Calculated properties

We ran HSE06 hybrid DFT on In2TeSe in P4mm and found that its min. optical phonon freq. at Γ (imag. as negative) is 40.68 cm^-1.